Calculated properties

We ran a mean-field microkinetic model on optB88-vdW//rev-vdW-DF2 (worse than guessing on published processes) on thermal atomic layer deposition of Ir on Ir(100) from Ir(CH₂CHCH₂)₃ and N₂H₄, with Ir(CH₂CHCH₂)₃ dosed first (doses: 10 Pa for 2 s then 100 Pa for 10 s, with 5 s purges) (remark: this model missed its lab check; the model has no sink for the precursor's carbon, so any that stays limits growth; no sign that the precursor is stable; saturation is unsure, as dense layers rebuild the surface) and found that its ALD window upper limit (scan range 50–400 °C) is 400 °C.
We ran a mean-field microkinetic model on RPBE//rev-vdW-DF2 (worse than guessing on published processes) on thermal ALD of Ru on Ru(101̄1) using Ru(dmbd)(CO)₃ and N₂H₄ (doses: 10 Pa for 2 s then 100 Pa for 10 s, with 5 s purges, dmbd: 2,3-dimethylbutadiene) (remark: this model missed its lab check; the precursor already loosens a ligand as it lands; the model has no sink for the precursor's carbon, so any that stays limits growth; no sign that the precursor is stable) and found that its ALD window upper limit (scan range 50–400 °C) is 400 °C.
When thermal ALD of Pt on Pt(111) from Pt(CH3)3Cp, then O2, then NH3 (doses: 10 Pa for 2 s then 100 Pa for 10 s then 100 Pa for 10 s, with 5 s purges) is calculated with a mean-field microkinetic model on rev-vdW-DF2 (worse than guessing on published processes) (remark: this model missed its lab check; the precursor already loosens a ligand as it lands; the model has no sink for the precursor's carbon, so any that stays limits growth; no sign that the precursor is stable; the precursor may go on decomposing, so the real window may end far lower; the film may be impure), the ALD window upper limit (scan range 50–400 °C) is 400 °C.
When thermal ALD of TiSi from the precursor Ti(C₆H₆)₂ with Si₂Cl₆ as second and H₂ as third reactant on Si-terminated TiSi(210) (axes b < c < a) (doses: 10 Pa for 2 s then 100 Pa for 10 s then 100 Pa for 10 s, with 5 s purges) is calculated with a mean-field microkinetic model on optB88-vdW//rev-vdW-DF2 (worse than guessing on published processes) (remark: this model missed its lab check; the model has no sink for the precursor's carbon, so any that stays limits growth; no sign that the precursor is stable; some by-products' volatility is assumed; near this end, the deposit may be partly another silicide or the metal), the ALD window upper limit (scan range 50–400 °C) is 400 °C.
We ran a mean-field microkinetic model on optB88-vdW//rev-vdW-DF2 (worse than guessing on published processes) on thermal, non-plasma ALD of nickel films on Ni(111) from Ni(dmap)2, CH₃CH₂I and H₂ in sequence (doses: 10 Pa for 2 s then 100 Pa for 10 s then 100 Pa for 10 s, with 5 s purges, dmap: 1-dimethylamino-2-propoxide) (remark: this model missed its lab check; the model has no sink for the precursor's carbon, so any that stays limits growth; no sign that the precursor is stable) and found that its ALD window upper limit (scan range 50–400 °C) is 325 °C.